DFT results

| formula | space group | method | result |
|---|---|---|---|
| CsCuTcBr6 | P312 | r²SCAN+rVV10 shifted to the HSE06 gap | refractive index at 589 nm (across c) 1.60; refractive index at 589 nm (along c) 2.02 |
| LaTiOsO6 | P312 | r²SCAN shifted to the HSE06 gap | refractive index at 589 nm (across c) 2.35; refractive index at 589 nm (along c) 2.26 |
| PbCdI4 | C2/m, No. 12 | r²SCAN shifted to the HSE06 gap with spin–orbit coupling | refractive index at 589 nm (nearly perpendicular to the bc plane) 2.55; refractive index at 589 nm (along b) 2.66; refractive index at 589 nm (at 8° from c) 2.70 |
| GdCrVO6 | Cc, No. 9 | r²SCAN+U shifted to the HSE06 gap | refractive index at 589 nm (at 10° from c) 2.35; refractive index at 589 nm (along b) 2.52; refractive index at 589 nm (nearly perpendicular to the bc plane) 2.68 |
| Co2B2O5 | P-1 | r²SCAN+U shifted to the HSE06 gap | refractive index at 589 nm (at 33° from a) 1.75; refractive index at 589 nm (at 39° from b) 1.81; refractive index at 589 nm (at 46° from c) 1.84 |
| Ba6Ca2Ru3TaO18 | Cm, No. 8 | r²SCAN shifted to the HSE06 gap | refractive index at 589 nm (along b) 2.23; refractive index at 589 nm (at 6° from a) 2.24; refractive index at 589 nm (nearly perpendicular to the ab plane) 2.32 |
| LaNpN3 | Pnma, No. 62 | r²SCAN shifted to the HSE06 gap | refractive index at 589 nm (along a) 3.42; refractive index at 589 nm (along b) 3.57; refractive index at 589 nm (along c) 3.53 |
| CsRb4KSb2 | P-6m2, No. 187 | r²SCAN+rVV10 shifted to the HSE06 gap | refractive index at 589 nm (across c) 2.46; refractive index at 589 nm (along c) 2.67 |
| Ca3SiP4 | Pnma, No. 62 | r²SCAN shifted to the HSE06 gap | refractive index at 589 nm (along a) 4.03; refractive index at 589 nm (along b) 4.77; refractive index at 589 nm (along c) 3.73 |
| Rb2BaNpO5 | Immm, No. 71 | r²SCAN shifted to the HSE06 gap | refractive index at 589 nm (along a) 1.86; refractive index at 589 nm (along b) 1.91; refractive index at 589 nm (along c) 1.86 |
| C25H20Cl4O8S4Si | I-4, No. 82 | r²SCAN+rVV10 shifted to the HSE06 gap | refractive index at 589 nm (across c) 1.82; refractive index at 589 nm (along c) 1.83 |
| CHN5O2 | P21, No. 4 | r²SCAN+rVV10 shifted to the HSE06 gap | refractive index at 589 nm (at 5° from c) 1.70; refractive index at 589 nm (along b) 1.81; refractive index at 589 nm (nearly perpendicular to the bc plane) 1.82 |
| LiWMoO3(PO4)2 | Cm, No. 8 | r²SCAN+U shifted to the HSE06 gap | refractive index at 589 nm (along b) 1.96; refractive index at 589 nm (at 24° from a) 2.15; refractive index at 589 nm (at 36° from c) 2.25 |
| BiInS2 | P3m1, No. 156 | r²SCAN+rVV10 shifted to the HSE06 gap | refractive index at 589 nm (across c) 4.27; refractive index at 589 nm (along c) 4.11 |
| C15H15F3N2O2S | P-1 | r²SCAN+rVV10 shifted to the HSE06 gap | refractive index at 589 nm (at 41° from c) 1.69; refractive index at 589 nm (at 48° from b) 1.81; refractive index at 589 nm (at 23° from a) 1.88 |
| KGeH2 | P1 | r²SCAN shifted to the HSE06 gap | refractive index at 589 nm (at 13° from a) 2.08; refractive index at 589 nm (at 35° from b) 2.13; refractive index at 589 nm (at 48° from c) 2.67 |